DFT results

Zn<sub>3</sub>Al<sub>2</sub>S<sub>5</sub>Se (R3) was studied in GGA-PBEsol, where its elastic constant C13 equals 30.44 GPa, its elastic constant C33 equals 119.9 GPa, its elastic constant C44 equals 25.51 GPa, its Poisson's ratio (Hill average) equals 0.275, its longitudinal speed of sound in a polycrystal equals 4.972 km/s and its transverse speed of sound in a polycrystal equals 2.769 km/s.
Mn3MoRu2 (P4/mmm) was studied in GGA-PBEsol (remark: doubtful), where its elastic constant C13 equals 192.4 GPa, its elastic constant C33 equals 329.8 GPa, its elastic constant C44 equals 111.2 GPa, its largest spin moment on one atom equals 2.774 μB, its Poisson's ratio (Hill average) equals 0.332 and its longitudinal speed of sound in a polycrystal equals 5.997 km/s.
Within GGA-PBEsol, HfTiNbSn (P4mm) is found to have an elastic constant C13 of 97.15 GPa, an elastic constant C33 of 189.2 GPa, an elastic constant C44 of 75.40 GPa, a Poisson's ratio (Hill average) of 0.316, a longitudinal speed of sound in a polycrystal of 4.581 km/s and a transverse speed of sound in a polycrystal of 2.374 km/s.
Ca2ZnO2ClBr (I4mm) was studied in GAM, where its elastic constant C13 equals 15.31 GPa, its elastic constant C33 equals 17.77 GPa, its elastic constant C44 equals 11.95 GPa, its Poisson's ratio (Hill average) equals 0.250, its longitudinal speed of sound in a polycrystal equals 4.166 km/s and its transverse speed of sound in a polycrystal equals 2.405 km/s.
Within GGA-PBEsol, CsK<sub>2</sub>I<sub>3</sub> (P-3m1) is found to have an elastic constant C13 of 9.46 GPa, an elastic constant C33 of 15.87 GPa, an elastic constant C44 of 9.29 GPa, a Poisson's ratio (Hill average) of 0.293, a longitudinal speed of sound in a polycrystal of 2.308 km/s and a transverse speed of sound in a polycrystal of 1.249 km/s.
Zr<sub>2</sub>TiVN<sub>4</sub> (I4/mmm) was studied in GGA-PBEsol (remark: not the ground state), where its elastic constant C13 equals 107.6 GPa, its elastic constant C33 equals 611.6 GPa, its elastic constant C44 equals 127.3 GPa, its largest spin moment on one atom equals 1.056 μB, its Poisson's ratio (Hill average) equals 0.241 and its longitudinal speed of sound in a polycrystal equals 8.488 km/s.
TiTaNiAu (P4mm) was studied in GGA-PBEsol, where its elastic constant C13 equals 152.4 GPa, its elastic constant C33 equals 268.3 GPa, its elastic constant C44 equals 109.4 GPa, its Drude plasma energy (mean over directions) equals 4.308 eV, its Drude plasma energy (in the basal plane) equals 4.678 eV and its Drude plasma energy (along c) equals 3.452 eV.
Within GGA-PBEsol, CsRb<sub>2</sub>Au<sub>3</sub>Bi<sub>2</sub> (R-3m) is found to have an elastic constant C13 of 13.14 GPa, an elastic constant C33 of 37.44 GPa, an elastic constant C44 of 10.76 GPa, a Poisson's ratio (Hill average) of 0.291, a longitudinal speed of sound in a polycrystal of 1.944 km/s and a transverse speed of sound in a polycrystal of 1.055 km/s.
Within BLYP, K<sub>3</sub>In<sub>2</sub>Br<sub>5</sub> (I4/mmm) is found to have an elastic constant C13 of 7.83 GPa, an elastic constant C33 of 35.72 GPa, an elastic constant C44 of 5.33 GPa, a Poisson's ratio (Hill average) of 0.297, a longitudinal speed of sound in a polycrystal of 2.939 km/s and a transverse speed of sound in a polycrystal of 1.579 km/s.
Within optB88-vdW, Sc2PdCu (P4/mmm) is found to have an elastic constant C13 of 82.67 GPa, an elastic constant C33 of 142.0 GPa, an elastic constant C44 of 45.69 GPa, a Poisson's ratio (Hill average) of 0.333, a longitudinal speed of sound in a polycrystal of 5.012 km/s and a transverse speed of sound in a polycrystal of 2.507 km/s.
PdAu2Zn (P4mm) was studied in GGA-PBEsol, where its elastic constant C13 equals 159.1 GPa, its elastic constant C33 equals 177.6 GPa, its elastic constant C44 equals 57.21 GPa, its Drude plasma energy (mean over directions) equals 7.118 eV, its Drude plasma energy (in the basal plane) equals 6.698 eV and its Drude plasma energy (along c) equals 7.891 eV.
Within GGA-PBEsol, KRuSe<sub>2</sub> (R3m) is found to have an elastic constant C13 of 36.78 GPa, an elastic constant C33 of 75.76 GPa, an elastic constant C44 of 27.83 GPa, a Poisson's ratio (Hill average) of 0.309, a longitudinal speed of sound in a polycrystal of 4.090 km/s and a transverse speed of sound in a polycrystal of 2.150 km/s.